Simulation summary

At the RPBE//r2SCAN+rVV10 level, platinum (111) surface, bare before adsorption, with 15.0 × 10¹⁴ Br atoms/cm² adsorbed (0.80 nm² cell) (remark: a rebuilt layer, which a real surface needn't reach; r2SCAN+rVV10 missed its lab check on level shifts; r2SCAN+rVV10's magnetism here may be an artefact) shows a work function of 6.04 eV and a shift in work function (ΔΦ) caused by the surface modification of 0.54 eV.
At the rev-vdW-DF2 level, adsorbed CO on the Al-terminated (001) surface of θ-CuAl₂ (1.46 nm² cell) (remark: the surface itself rearranges; at best metastable in rev-vdW-DF2) shows a work function at a coverage of 11.6 per nm² of 4.14 eV.
At the r2SCAN meta-GGA level, a suspended (001)-oriented film, 1.07 nm in thickness, of TiSi₂ in Fddd (with a the shortest axis and c the longest, 5 atomic layers) (remark: this method missed its lab check on elements' work functions; magnetic here, unlike the bulk, perhaps spuriously) shows a work function of 3.69 eV.
At the rev-vdW-DF2 level, an adlayer of NH on Al/Ru-terminated RuAl(110) (1.01 nm² cell) shows a work function at a coverage of 1.0 per nm² of 4.70 eV, a layer-averaged Bader charge of the adsorbates at a surface density of 1.0 nm⁻² of -0.98 e, a work function at a coverage of 3.9 per nm² of 4.12 eV, a layer-averaged Bader charge of the adsorbates at a surface density of 3.9 nm⁻² of -1.00 e, a work function at a coverage of 5.9 per nm² of 3.74 eV and a layer-averaged Bader charge of the adsorbates at a surface density of 5.9 nm⁻² of -1.10 e.
At the rev-vdW-DF2 level, O-covered Ni(111) surface (atomic O adlayer) (0.85 nm² cell) shows a work function at a coverage of 15.3 per nm² of 7.01 eV, a layer-averaged Bader charge of the adsorbates at a surface density of 15.3 nm⁻² of -0.69 e, a work function at a coverage of 16.5 per nm² of 7.08 eV and a layer-averaged Bader charge of the adsorbates at a surface density of 16.5 nm⁻² of -0.67 e.
According to rev-vdW-DF2, one vanadium atom on an unsupported 1H-phase TaS₂ monolayer with one sulfur vacancy on the upper side (where it lands from above, in a periodic sheet of 47 atoms) has a work function on the side with the atom of 5.57 eV.
According to r2SCAN+rVV10, a full inhibitor layer of acetone (bound by acetone → C3H5O* + ½ H2) on pristine Mo(110) (1.54 nm² cell, 4.6 molecules per nm²) has a work function of 3.22 eV.
At the PBEsol on rescaled r2SCAN geometries level, a suspended (100)-oriented film, 0.33 nm in thickness, of TiSi in Pnma (4 atomic layers, both faces Ti-terminated and cut 0.86 Å above the next Si layer) (remark: this method missed its lab check on elements' work functions) shows a work function of 3.28 eV.
At the r2SCAN meta-GGA level, a suspended (11-20)-oriented film, 0.73 nm in thickness, of TaN in P-6m2 (5 atomic layers) (remark: this method missed its lab check on elements' work functions; magnetic here, unlike the bulk, perhaps spuriously) shows a work function of 4.33 eV.
At the rev-vdW-DF2 level, an adlayer of dmbd on Ru/Si-terminated CsCl-type RuSi(110) (1.7 nm² cell, dmbd: 2,3-dimethylbutadiene) (remark: a forced packing, past saturation) shows a work function at a coverage of 2.9 per nm² of 3.71 eV, a layer-averaged Bader charge of the adsorbates at a surface density of 2.9 nm⁻² of -0.53 e, a work function at a coverage of 4.1 per nm² of 3.93 eV and a layer-averaged Bader charge of the adsorbates at a surface density of 4.1 nm⁻² of -0.37 e.
According to rev-vdW-DF2//r2SCAN+rVV10, the initially bare (100) surface of TiN after replacing 5.6 N per nm² with 3 Cl each (0.71 nm² cell) (remark: a rebuilt layer, which a real surface needn't reach) has a work function of 5.55 eV and a shift in work function (ΔΦ) caused by the surface modification of 2.36 eV.
At the r2SCAN+rVV10 level, a coherently strained Zr film on bare TaC(100) (2 monolayers) shows a work function of 4.06 eV, a shortest interfacial bond length to substrate C of 2.32 angstrom, a magnitude of the topmost atomic layer's Hirshfeld magnetic moment per atom (spin only) of 0.62 μ_B and an Ed − EF of the surface layer of 1.52 eV.
At the rev-vdW-DF2 level, Al-terminated Al₃Ta(110) with an adlayer of CHC (1.4 nm² cell) (remark: the surface itself rearranges; may be far too high, as forms that rebuild the surface were set aside) shows a work function at a coverage of 10.8 per nm² of 3.13 eV and a layer-averaged Bader charge of the adsorbates at a surface density of 10.8 nm⁻² of -1.75 e.
According to r2SCAN+rVV10, a coherently strained Pd film on bare TiN(100) (3 monolayers) has a work function of 5.02 eV, a shortest interfacial bond length to substrate N of 2.08 angstrom, a net Bader charge per atom of the first layer of -0.16 e, a magnitude of the topmost atomic layer's Hirshfeld magnetic moment per atom (spin only) of 0.27 μ_B and an Ed − EF of the surface layer of -1.57 eV.
According to rev-vdW-DF2, Si-terminated NiSi₂(111) with an adlayer of CH (1.15 nm² cell) (remark: the surface itself rearranges) has a work function at a coverage of 5.2 per nm² of 4.40 eV, a layer-averaged Bader charge of the adsorbates at a surface density of 5.2 nm⁻² of -1.57 e, a work function at a coverage of 9.5 per nm² of 4.18 eV, a layer-averaged Bader charge of the adsorbates at a surface density of 9.5 nm⁻² of -1.59 e, a work function at a coverage of 10.4 per nm² of 3.96 eV and a layer-averaged Bader charge of the adsorbates at a surface density of 10.4 nm⁻² of -1.57 e.
At the rev-vdW-DF2 level, CH/CoSi₂(110), Co/Si-terminated surface (1.21 nm² cell) (remark: the surface itself rearranges) shows a work function at a coverage of 9.9 per nm² of 3.88 eV, a layer-averaged Bader charge of the adsorbates at a surface density of 9.9 nm⁻² of -1.67 e, a work function at a coverage of 12.4 per nm² of 4.03 eV and a layer-averaged Bader charge of the adsorbates at a surface density of 12.4 nm⁻² of -1.61 e.
According to rev-vdW-DF2, CO/CoSi(100), Co/Si-terminated surface (1.17 nm² cell) has a work function at a coverage of 0.9 per nm² of 5.02 eV, a layer-averaged Bader charge of the adsorbates at a surface density of 0.9 nm⁻² of -0.23 e, a work function at a coverage of 3.4 per nm² of 5.53 eV, a layer-averaged Bader charge of the adsorbates at a surface density of 3.4 nm⁻² of -0.22 e, a work function at a coverage of 5.1 per nm² of 5.75 eV and a layer-averaged Bader charge of the adsorbates at a surface density of 5.1 nm⁻² of -0.21 e.
At the r2SCAN+rVV10 level, pseudomorphic V/W(110) (3 monolayers) shows a work function of 3.71 eV, a shortest interfacial bond length to substrate W of 2.62 angstrom, a net Bader charge per atom of the first layer of 0.36 e, a magnitude of the topmost atomic layer's Hirshfeld magnetic moment per atom (spin only) of 2.10 μ_B and an Ed − EF of the surface layer of 0.68 eV.
According to rev-vdW-DF2, an adlayer of NH on Al/Ir-terminated IrAl(110) (1.02 nm² cell) (remark: the surface itself rearranges) has a work function at a coverage of 9.8 per nm² of 3.05 eV, a layer-averaged Bader charge of the adsorbates at a surface density of 9.8 nm⁻² of -1.23 e, a work function at a coverage of 11.7 per nm² of 2.96 eV, a layer-averaged Bader charge of the adsorbates at a surface density of 11.7 nm⁻² of -1.18 e, a work function at a coverage of 12.7 per nm² of 3.23 eV and a layer-averaged Bader charge of the adsorbates at a surface density of 12.7 nm⁻² of -1.18 e.
According to r2SCAN+rVV10, pseudomorphic Pt/Al(110) (1 monolayer) (remark: the first layer mixes with or tears the substrate; includes a change of the substrate itself) has a work function of 4.11 eV, a shortest interfacial bond length to substrate Al of 2.49 angstrom, a net Bader charge per atom of the first layer of -2.82 e, a magnitude of the topmost atomic layer's Hirshfeld magnetic moment per atom (spin only) of 0.00 μ_B and an Ed − EF of the surface layer of -3.90 eV.
At the rev-vdW-DF2 level, O adlayer on the mixed Al/Rh-terminated RhAl(110) surface (1.01 nm² cell) (remark: the surface itself rearranges; at best metastable in rev-vdW-DF2; lies above a mixture of thinner and denser layers in rev-vdW-DF2; may be far too high, as forms that rebuild the surface were set aside) shows a work function at a coverage of 13.8 per nm² of 5.75 eV and a layer-averaged Bader charge of the adsorbates at a surface density of 13.8 nm⁻² of -1.38 e.
At the rev-vdW-DF2 level, an adlayer of PhEt on Ru(10-11) (0.93 nm² cell, PhEt: ethylbenzene) shows a work function at a coverage of 1.1 per nm² of 4.05 eV, a layer-averaged Bader charge of the adsorbates at a surface density of 1.1 nm⁻² of -0.53 e, a work function at a coverage of 2.2 per nm² of 3.56 eV, a layer-averaged Bader charge of the adsorbates at a surface density of 2.2 nm⁻² of -0.54 e, a work function at a coverage of 3.2 per nm² of 3.22 eV and a layer-averaged Bader charge of the adsorbates at a surface density of 3.2 nm⁻² of -0.56 e.
At the r2SCAN+rVV10 level, pseudomorphic Ti/Au(100) (1 monolayer) shows a work function of 3.78 eV, a shortest interfacial bond length to substrate Au of 2.74 angstrom, a net Bader charge per atom of the first layer of 0.83 e, a magnitude of the topmost atomic layer's Hirshfeld magnetic moment per atom (spin only) of 1.95 μ_B and an Ed − EF of the surface layer of 0.82 eV.
According to r2SCAN+rVV10, pseudomorphic Au on bare TiC(100) (1 monolayer) has a work function of 5.46 eV, a shortest interfacial bond length to substrate C of 2.16 angstrom, a net Bader charge per atom of the first layer of -0.17 e, a magnitude of the topmost atomic layer's Hirshfeld magnetic moment per atom (spin only) of 0.00 μ_B and an Ed − EF of the surface layer of -3.66 eV.